Calculations on an O vacancy with extra H and F, near the a-HfO2/a-SiO2 interface (1.2 angstroms inside the HfO2 (amorphous) from interface 1) with hybrid DFT (HSE06) (remark: one site in one model; this method missed its lab check) yield a thermodynamic charge-state transition energy (+2/0) measured from the valence band top of amorphous HfO2 of 3.27 eV.
With HISS, we obtain for interstitial O atom in the vicinity of the a-HfO2/a-Al2O3 interface (3.2 Å into the amorphous HfO2 layer from interface #2, charge-+2 geometry bonded to 1 Al + 1 Hf + 1 O, charge--2 geometry bonded to 1 Al + 2 Hf) (remark: one site in one model; a metastable level in HSE06; the same calculation in HSE06 missed its lab check) a thermodynamic charge-state transition energy (0/-1) measured from the valence band top of amorphous HfO2 of 2.91 eV.